First-principles data

1. SnSi₂C₃ in Imm2: DFT (PBE) atomic volume 12 Å³/atom
2. Pt₂SSe₃ in Pm, Rh-on-Pt substitution (next to 2 S and 4 Se), 1 out of 8: rev-vdW-DF2 average DOS within approximately ±0.4 eV of the Fermi level 0.215 states/eV per atom
3. HfZrPtS₆, neutral Hf-on-Pt antisite defect in a sheet, relative to the pure elements, supercell of 36 atoms: vdW-DF2 (remark: doubtful: it includes the strain energy of another functional's geometry) defect formation energy -4.3 eV
4. Pd₃Ga in Pm3̄m: DFT (PBE) a-axis length 3.923 angstrom, theoretical density 10.70 g/cm^3, mean distance to the closest neighbouring atom 2.774 angstrom, average distance d_avg from Pd to the 12 nearest atoms 2.774 angstrom